Simulation summary

r²SCAN+rVV10 run on TiS2 [R-3m] finished: bulk modulus B0 = 40 GPa; vs lab value: TiS2 (P-3m1): bulk modulus 45.9 GPa
r²SCAN+U run on SrCo6O11 [P63/mmc] finished: bulk modulus B0 = 196 GPa
r²SCAN+U run on Mg4MnO5 [C2/m, monoclinic] finished: bulk modulus B0 = 165 GPa
r²SCAN run on Y5Ag2Te [I4/mcm, tetragonal] finished: bulk modulus B0 = 59 GPa